Computed values

When a (010) slab of orthorhombic La2NiSn4 (Amm2, No. 38) (6.8 Å film) is calculated with DFT (PBEsol), the DOS within ~0.2 eV of E_F is 0.852 states/eV per atom.

We ran HSE06 hybrid DFT on a (010) slab of orthorhombic B4OsPu (Cmmm, No. 65) (9.4 Å film) (remark: not the ground state) and found that its calculated electronic band gap is 0.00 eV.